Calculated properties

Q: What does r2SCAN+U give for layered LiCrO2 in R-3m?
A: The rms displacement at 298 K (Li, c) is 0.101 Å, the rms displacement at 298 K (Li, perpendicular to c) is 0.122 Å, the rms displacement at 298 K (Cr, c) is 0.060 Å, the rms displacement at 298 K (Cr, perpendicular to c) is 0.052 Å, the rms displacement at 298 K (O, c) is 0.068 Å and the rms displacement at 298 K (O, perpendicular to c) is 0.065 Å.

Task: estimate the r²SCAN result for CaLa2S4 in I-42d.
Answer: rms displacement at 298 K (Ca, c) 0.138 Å, rms displacement at 298 K (Ca, perpendicular to c) 0.096 Å, rms displacement at 298 K (La, c) 0.083 Å, rms displacement at 298 K (La, perpendicular to c) 0.086 Å, rms displacement at 298 K (S, c) 0.094 Å and rms displacement at 298 K (S, perpendicular to c) 0.093 Å

Task: estimate the r2SCAN+rVV10 result for monoclinic Ba2Cu2ThSe5 in C2/m, no. 12.
Answer: rms displacement at 298 K (Th, a) 0.093 Å, rms displacement at 298 K (Th, b) 0.076 Å, rms displacement at 298 K (Th, c) 0.085 Å, rms displacement at 298 K (Se, a) 0.100 Å, rms displacement at 298 K (Se, b) 0.095 Å and rms displacement at 298 K (Se, c) 0.098 Å

Q: What does r²SCAN give for orthorhombic SrSi6N8 in Imm2, no. 44?
A: The rms displacement at 298 K (Sr, a) is 0.112 Å, the rms displacement at 298 K (Sr, b) is 0.109 Å, the rms displacement at 298 K (Sr, c) is 0.112 Å, the rms displacement at 298 K (Si, a) is 0.055 Å, the rms displacement at 298 K (Si, b) is 0.056 Å and the rms displacement at 298 K (Si, c) is 0.052 Å.

Task: estimate the r²SCAN result for hexagonal SrAl12O19 in P6_3mc, no. 186.
Answer: rms displacement at 298 K (Sr, c) 0.077 Å, rms displacement at 298 K (Sr, perpendicular to c) 0.075 Å, rms displacement at 298 K (Al, c) 0.063 Å, rms displacement at 298 K (Al, perpendicular to c) 0.054 Å, rms displacement at 298 K (O, c) 0.064 Å and rms displacement at 298 K (O, perpendicular to c) 0.061 Å

Task: estimate the r²SCAN result for monoclinic SrCa5O6 in C2/m, no. 12.
Answer: rms displacement at 298 K (O, a) 0.079 Å, rms displacement at 298 K (O, b) 0.079 Å and rms displacement at 298 K (O, c) 0.079 Å

Task: estimate the r²SCAN result for TbCr4Al8 in I4/mmm.
Answer: rms displacement at 298 K (Tb, c) 0.074 Å, rms displacement at 298 K (Tb, perpendicular to c) 0.073 Å, rms displacement at 298 K (Cr, c) 0.067 Å, rms displacement at 298 K (Cr, perpendicular to c) 0.066 Å, rms displacement at 298 K (Al, c) 0.083 Å and rms displacement at 298 K (Al, perpendicular to c) 0.076 Å

Task: estimate the r2SCAN+rVV10 result for orthorhombic SrGa2Se4 in Cccm, no. 66.
Answer: rms displacement at 298 K (Sr, a) 0.135 Å, rms displacement at 298 K (Sr, b) 0.109 Å, rms displacement at 298 K (Sr, c) 0.108 Å, rms displacement at 298 K (Ga, a) 0.086 Å, rms displacement at 298 K (Ga, b) 0.112 Å and rms displacement at 298 K (Ga, c) 0.114 Å